DFT results

1. a free-standing (111) film of 6 cation layers cut from monoclinic (P21/c) ZrO2, bare, doped with 2 Gd for Zr and 1 O vacancy per 49 Å² cell, dopants in the second cation layer: r2SCAN on r2SCAN+rVV10 geometries (remark: not checked against measurements) solution energy (taking up bixbyite Gd2O3 and giving off monoclinic ZrO2) 0.053 eV per Gd, change on doping in the vacuum-level step (face near the dopants minus far face) -0.73 eV
2. freestanding (001)-oriented antipolar Pbca HfO₂ thin film with a thickness of 6 cation layers, indexed on a 10.0 × 5.2 × 5.0 Å cell, bare, doped with 2 Gd for Hf and 1 O vacancy per 52 Å² cell, dopants in the second cation layer: r2SCAN on r2SCAN+rVV10 geometries (remark: not checked against measurements; includes a move of the O vacancy to the surface) solution energy (taking up bixbyite Gd2O3 and giving off monoclinic HfO2) 0.035 eV per Gd, change on doping in the vacuum-level step (face near the dopants minus far face) 0.02 eV